r²SCAN+rVV10 predicts that cesium gallium tin telluride (CsGaSnTe$_3$) (Cmcm) has an energy of formation of -0.66 eV/atom.

r2SCAN gives Eu2Pd2In (C2/c) an energy of formation of -0.77 eV/atom.

r²SCAN+rVV10 gives rubidium lanthanum plutonium sulfide (Rb$_3$LaPu$_2$S$_6$) (C2/m) an energy of formation of -2.03 eV/atom.

r2SCAN gives YGaAl (Pnma) an energy of formation of -0.65 eV/atom.

r2SCAN gives Ba$_6$H$_8$S (R$\bar{3}$) an energy of formation of -0.80 eV/atom.

r²SCAN+rVV10 gives TlPu2Cl6 (P-31m) an energy of formation of -2.14 eV/atom.

r2SCAN predicts that LaRh2Sn (R-3m) has an energy of formation of -0.75 eV/atom.

r²SCAN+rVV10 gives Na2BaU2S7 (I4/mmm) an energy of formation of -1.69 eV/atom.

r2SCAN gives Mg5ZnIn (P4/mmm) an energy of formation of -0.03 eV/atom.

r2SCAN predicts that intermetallic ScRuIn$_3$ (Pm$\bar{3}$m) has an energy of formation of -0.37 eV/atom.

r2SCAN predicts that intermetallic YCoIr$_2$Ga$_4$ (R$\bar{3}$m) has an energy of formation of -0.55 eV/atom.

r²SCAN+rVV10 gives K3Bi3ZrS8 (R-3m) an energy of formation of -1.12 eV/atom.